Calculated properties

With PBEsol at r2SCAN's lattice, we obtain for the complex formed by silicon at the indium position and a phosphorus vacancy (Si_In–V_P) in zinc-blende indium phosphide (charge +1, Cs symmetry) an average Si–P bond length (3 bonds of the defect Si, 64-site supercell, single k-point) of 2.293 Å.